First-principles data

Formula & Symmetry & System & Functional & Electron affinity [eV] & measured \\
\hline
tetragonal HfO$_{2}$ & - & (1 0 0) facet, 8.8 Å thick & PBE & 1.95 & HfO2 (phase not stated): electron affinity 2.7 eV \\
HfZrO$_{4}$ & I4$_{1}$/a & (1 1 0) facet, 5.4 Å thick & HSE06@PBE & 1.68 & - \\